Computed values

Tb3Rh3Ga8 [Immm]; r2SCAN; CIELAB lightness L*: 77; redness (a*): 2; b* (CIELAB color): 1; C*: 2
K2YHfS4 [P2/m]; r2SCAN; CIELAB lightness L*: 44; redness (a*): -3; b* (CIELAB color): -7; C*: 8
orthorhombic Mg8AgAl2 [Immm, #71]; r2SCAN; CIELAB lightness L*: 92; redness (a*): 0.00; b* (CIELAB color): -2; C*: 2
rhombohedral La3ZrAl8 [R3m, #160]; r2SCAN; CIELAB lightness L*: 82; redness (a*): -1; b* (CIELAB color): 0.00; C*: 1
tetragonal Mg2As [I4/mmm, #139]; r2SCAN; CIELAB lightness L*: 77; redness (a*): -7; b* (CIELAB color): 8; C*: 11
tetragonal Mn2CuAl3 [P4/mmm, #123]; r2SCAN; CIELAB lightness L*: 79; redness (a*): 3; b* (CIELAB color): 1; C*: 3
monoclinic Y4AgSe2S [P2/m, #10]; r2SCAN; CIELAB lightness L*: 71; redness (a*): -1; b* (CIELAB color): 13; C*: 13
monoclinic Mg4InGa [C2/m, #12]; r2SCAN; CIELAB lightness L*: 94; redness (a*): -1; b* (CIELAB color): -1; C*: 1
monoclinic Nb2PtTe6 [C2/m, #12]; r2SCAN+rVV10; CIELAB lightness L*: 70; redness (a*): 2; b* (CIELAB color): 0.00; C*: 2
Ni2IrSi [P4/mmm]; r2SCAN; CIELAB lightness L*: 84; redness (a*): 0.00; b* (CIELAB color): 3; C*: 3
tetragonal Cr2Ni9Sn [P4/mmm, #123]; r2SCAN; CIELAB lightness L*: 85; redness (a*): -2; b* (CIELAB color): 5; C*: 5
Ca12Zn6Sn [Im-3]; r2SCAN; CIELAB lightness L*: 82; redness (a*): 1; b* (CIELAB color): 1; C*: 2
VZn2In [P4/mmm]; r2SCAN; CIELAB lightness L*: 77; redness (a*): 0.00; b* (CIELAB color): 2; C*: 2
tetragonal SrPtIn3 [I4mm, #107]; r2SCAN; CIELAB lightness L*: 81; redness (a*): 6; b* (CIELAB color): 12; C*: 13
tetragonal Zr5Ni2Pt [I4/mcm, #140]; r2SCAN; CIELAB lightness L*: 79; redness (a*): 2; b* (CIELAB color): 4; C*: 4
orthorhombic Ca2Al3 [Fdd2, #43]; r2SCAN; CIELAB lightness L*: 84; redness (a*): 0.00; b* (CIELAB color): 6; C*: 6
tetragonal Ru4InSn6 [I-42m, #121]; r2SCAN; CIELAB lightness L*: 73; redness (a*): 0.00; b* (CIELAB color): -1; C*: 1
hexagonal Sc3RhPd2Ga3 [P-62m, #189]; r2SCAN; CIELAB lightness L*: 77; redness (a*): -3; b* (CIELAB color): 6; C*: 6
hexagonal CaIr [P6_3/mmc, #194]; r2SCAN; CIELAB lightness L*: 70; redness (a*): -2; b* (CIELAB color): -4; C*: 4
orthorhombic HfZr4N6 [Cmcm, #63]; r2SCAN; CIELAB lightness L*: 47; redness (a*): 10; b* (CIELAB color): -12; C*: 15
hexagonal V4ZnC2As [P-6m2, #187]; r2SCAN; CIELAB lightness L*: 79; redness (a*): -1; b* (CIELAB color): 2; C*: 2
tetragonal Mg2Pt5ZnSi2 [P4/mbm, #127]; r2SCAN; CIELAB lightness L*: 80; redness (a*): -2; b* (CIELAB color): 3; C*: 4
monoclinic La4Rh2Pd5 [P2/m, #10]; r2SCAN; CIELAB lightness L*: 75; redness (a*): 0.00; b* (CIELAB color): 1; C*: 1
orthorhombic YCoAl3 [Pnma, #62]; r2SCAN; CIELAB lightness L*: 73; redness (a*): -3; b* (CIELAB color): -5; C*: 5
Mn2GaS4 [Fd-3m]; r2SCAN; CIELAB lightness L*: 48; redness (a*): -7; b* (CIELAB color): -14; C*: 16
B2 RuSi; r2SCAN; CIELAB lightness L*: 68; redness (a*): 1; b* (CIELAB color): -3; C*: 3
orthorhombic SrSn3Sb4 [Pnma, #62]; r2SCAN+rVV10; CIELAB lightness L*: 78; redness (a*): -1; b* (CIELAB color): -3; C*: 3
monoclinic Mg2RhSn2 [C2/m, #12]; r2SCAN; CIELAB lightness L*: 78; redness (a*): 0.00; b* (CIELAB color): 0.00; C*: 1
rhombohedral La2Pd6BAs [R-3m, #166]; r2SCAN; CIELAB lightness L*: 76; redness (a*): -1; b* (CIELAB color): 9; C*: 9
tetragonal LaMg4In2 [P4_2/mnm, #136]; r2SCAN; CIELAB lightness L*: 83; redness (a*): 2; b* (CIELAB color): 2; C*: 3
orthorhombic Hf2ZrSn [Cmcm, #63]; r2SCAN; CIELAB lightness L*: 76; redness (a*): 2; b* (CIELAB color): 1; C*: 2
Sr2PtGa4Ge3 [P-4m2]; r2SCAN; CIELAB lightness L*: 81; redness (a*): 1; b* (CIELAB color): 3; C*: 3